Computed values

Crystal, Space group, Case, Theory, Remark, Result
gaseous SiF4(py), -, name: tetrafluoro(pyridine)silicon, ωB97M-V//ωB97X-D3(BJ), not checked against measurements, IP_vert 10.62 eV; AIE (cation is a loosely bound fragment complex) 9.39 eV; vertical electron affinity 0.28 eV; electron affinity (adiabatic) 0.98 eV; VDE (anion) 1.76 eV
gas-phase dissociative electron attachment e⁻ + GeMeEt → GeMe⁻ + C2H5, -, -, PBE0-D3(BJ)//ωB97X-D3(BJ), not checked against measurements, "E_th (thermochemical, 0 K) 1.63 eV"
HfF4 (amorphous), -, "reaction Hf(hfac)* + 3 F* → Hf vacancy + HfF3(hfac)(g) at a top Hf atom (originally bonded to 6 F), simulation cell with a 1.39 nm² cross-section parallel to the surface", RPBE//r2SCAN+rVV10, not checked against measurements; one site of one small amorphous model, desorption energy of the volatile etch product 0.73 eV
β-Si3N4(0001) with 6.0 NH2/nm² and 6.0 NH/nm², -, "band of the bend of NH bonded to two Si (one mode per cell) at the reacting site after the step N-H* + Hf(OMe)4 → N-Hf(OMe)3* + MeOH, cell covering 1.5 square nanometres", DFT-PBEsol, such values missed their lab check in r2SCAN+rVV10; the product may have lower forms, harm. freq. 1113 cm⁻¹
wurtzite-type AlN with scandium substituted on 8.33% of the cation sites, -, "zero external stress, random alloy modelled by one Al44Sc4N48 SQS", DFT-PBEsol, -, "open-circuit LA velocity along c, v_L^D 10.14 km s⁻¹"
reaction Co(acac)3(g) + SiH4(g) → CoSi(s) + 9/4 CH3CHCHC(CH3)O(g) + 15/4 CO(g) + 7/2 H2(g), -, acac: acetylacetonate, ωB97M-V with measured sublimation enthalpies and rev-vdW-DF2's formation energy of the solid, this method missed its lab check, ΔH_r at 298 K 2.82 eV
"amorphous multicomponent oxide with In, Ga and Zn cations in a mole ratio of 2:1:2", -, nearest metal to an H on metal at an O vacancy holding two H (charge 0), r2SCAN ΔSCF, not checked against measurements; a learned potential made the glass; some sites include a lasting rearrangement of the glass, "mean shift in In 3d core-electron binding energy (ΔCEBE) across 4 sites where the atom is indium, measured from that element's average in the defect-free film -0.16 eV; ΔE_B(In 3d) relative to the In average in the defect-free film (minimum of 4 In sites) -0.35 eV; In 3d BE shift vs. the defect-free film's In mean (highest of 4 sites occupied by In) -0.06 eV; In 3d binding energy shift scatter (1σ, 4 sites where the selected atom is In) 0.13 eV"
(111)-oriented bixbyite Y2O3 with a clean surface, -, "reaction YCl3(PMe3)* + 3 H* (on O) → Y vacancy holding 3 H + YCl3(PMe3)(g) at a top Y atom (originally bonded to 5 O), simulation cell with a 1.94 nm² cross-section parallel to the surface", ωB97M-V//r2SCAN+rVV10, not checked against measurements; a state may be metastable, desorption energy of the volatile etch product 7.10 eV
Σ5 (210)[001] symmetric tilt grain boundary in diamond-cubic Si, -, -, DFT-r2SCAN, -, "largest interstitial site radius, taken to the nearest atomic centre rather than the atom's surface 2.53 angstrom"
N2H4* dissociation to NH2NH* and H* on the Mo(110) surface at a Cp precoverage of 2.3 nm⁻², -, 1.75 nm² of surface per periodic cell, rev-vdW-DF2, "this method missed its lab check on clean surfaces' barriers; the barrier may be too high, as the path starts above the reactants' lowest state; any barrier to entering the layer is left out", transition-state energy referenced to the vapor-phase reactant -0.70 eV
gas-phase dissociative ionization e⁻ + GeMe2F2 → GeMeF2⁺ + CH3 + 2 e⁻, -, -, PBE0-D3(BJ)//ωB97X-D3(BJ), not checked against measurements, "E_th (thermochemical, 0 K) 11.69 eV"
bilayer of a-HfO2 on top of a-InGaZn4O7, -, Ga atom (bonded to 3 O at 1.84 to 1.94 Å and 1 N at 1.86 Å; bonded to the added N; 0.2 Å into the amorphous HfO2 from the interface) at an O vacancy with 2 N in place of 2 O beside it (charge +2; 0.8 Å into the amorphous InGaZn4O7 from the interface) in a stack, PBEsol ΔSCF on HSE06 geometries, atoms' shifts narrowly missed their lab check; one small model of the interface; includes a wider rearrangement of the stack; atoms move off their sites; includes this model's interface dipole, "Ga 2p BE shift (reference: mean peak position inside the amorphous InGaZn4O7, defect absent) -0.10 eV; Ga 2p binding energy shift due to initial-state effects, relative to the line averaged over the interior of the amorphous InGaZn4O7 before the defect is introduced 0.20 eV; Ga 2p binding energy shift arising from final-state effects, relative to the average line inside the amorphous InGaZn4O7 in the absence of the defect -0.30 eV"
In2O3 in the amorphous state, -, "In atom (bonded to 4 O; to 5 O without the defect; 2.37 Å from the defect) at an O vacancy holding one H (charge +1; as H on metal; the missing O was bonded to 4 In; nearest metals In at 2.0 Å, In at 2.1 Å, In at 2.4 Å, In at 2.4 Å and In at 3.7 Å)", DFT-r2SCAN, "not checked against measurements; a learned potential made the glass; without the cell's charged background, about 0.2 eV higher per unit of positive charge; with the core hole its sign may differ", "In 1s XPS binding energy shift (initial-state approximation) referenced to the mean of all In sites in the defect-free film 0.10 eV; In 1s binding energy shift in the initial-state approximation, relative to the same atom without the defect 0.33 eV"
neutral Cu atom interacting with a second neutral Cu atom in vacuum, -, "lowest electronic state found, classical scattering, repulsive part of the potential, vs. center-of-mass energy", scalar-relativistic LDA, not checked against measurements, momentum-transport cross section for collisions at 100 eV 3.43 Å²; momentum-transport cross section for collisions at 300 eV 2.16 Å²; momentum-transport cross section for collisions at 1000 eV 1.14 Å²; momentum-transport cross section for collisions at 3000 eV 0.588 Å²
"hydroxylated α-Al2O3(0001), with 15.3 bridging OH per nm²", -, "gain peak (mostly the O-H stretch of weakly hydrogen-bonded OH bonded to two Al; the lower in wavenumber of 2 such) in the infrared difference spectrum (after less before, reacting groups only, field normal to the surface, 20 cm-1 line width) of the step O-H* + SiMe2(NMe2)2 → O-SiMe2(NMe2)* + HNMe2, 1.4 nm² cell", r2SCAN+rVV10, not checked against measurements; the product may have lower forms, "IR intensity gain per cell, expressed as a single line of equal peak height 12 km/mol"
4H-SiC, P63mc, "B migration by the vacancy mechanism, path: the lowest for long-range travel within one plane, on Si's site, paired with a vacancy of Si, charge 0", DFT-r2SCAN, a rival form or path lies close; the supercell may bias an open shell's anisotropy; not checked against measurements, "strain derivative of the migration barrier for biaxial strain in the (001) plane (tensile positive) -270 meV/%; lower limit over orientations of the slope of hopping barrier versus tensile strain, uniaxial loading along [100] -250 meV/%; max. dE_m/dε over orientations (uniaxial stress ∥ [100], tensile ε > 0) -33 meV/%"